DFT results

[MACE-MPA-0 (machine-learned potential)] Ta2TiC3 (Immm): ΔH_f = -0.78 eV atom⁻¹
[DFT (LDA)] LaRh₂PdB (P4/mmm): density of electronic states g(E) within roughly 0.4 eV on either side of the Fermi level = 0.231 states/eV per atom
[DFT (PBEsol)] FeCoNi₂ (P4/mmm), biaxial ε_∥ = -2%, (001) plane: density of electronic states g(E) within roughly 0.2 eV on either side of the Fermi level = 0.718 states/eV per atom, mean magnitude of the group velocity on the Fermi surface = 3.419 10⁵ m/s, degree of spin polarisation around E_F = -42.46 %, maximum local spin moment = 2.663 Bohr magnetons, strain energy per atom = 9.413 meV/atom, average in-plane stress (tensile positive) = -7.701 GPa
[DFT (r2SCAN)] CuGe₄S₂Se₃ (R3m) (remark: doubtful: it relaxed to a cell whose proportions differ from the given one's by over 8%; without LO-TO splitting): highest Γ-point phonon frequency = 351 1/cm
[DFT (PBEsol)] TaVWRu (P4mm), -1.5% uniaxial strain parallel to [110] (remark: doubtful: differences from other cells or methods may come from unequal k-meshes, smearings or other settings): lowest zone-centre optic mode frequency (negative when imaginary) = 116.7 1/cm
[TPSS] HfCrC (P3m1): density of electronic states g(E) within roughly 0.2 eV on either side of the Fermi level = 0.560 states/eV per atom, mean magnitude of the group velocity on the Fermi surface = 2.617 10⁵ m/s, degree of spin polarisation around E_F = -32.97 %, maximum local spin moment = 1.738 Bohr magnetons
[hybrid DFT (HSE06)] Cd5S2Se2Te (R3m): calculated electronic band gap = 0.76 eV
[TPSSh] LiZrRhSn (F-43m), biaxial ε_∥ = -2.25%, (001) plane: calculated lowest direct bandgap = 2.126 eV
[DFT (r2SCAN)] AcKSe₂ (R-3m), biaxial ε_∥ = -1%, (0001) plane: strain energy per atom = 1.595 meV/atom, average in-plane stress (tensile positive) = -0.744 GPa
[r2SCAN+D3(BJ)-ATM] SrAlInSnO₆ (R3): static dielectric constant κ = 11.6
[hybrid DFT (HSE06)] Mg2Zn2S3Te (P3m1): lattice parameter a = 4.042 Å, cell parameter along the c axis = 13.35 Å, ρ = 3.546 g/cm³, mean nearest-neighbour (NN) spacing = 2.443 Å, minimum distance from S to its nearest neighbors = 2.343 Å, largest S–ligand distance in the first coordination shell = 2.456 Å
[TM] SrZrAs₂O₈ (C2/m): ΔH_f = -2.24 eV atom⁻¹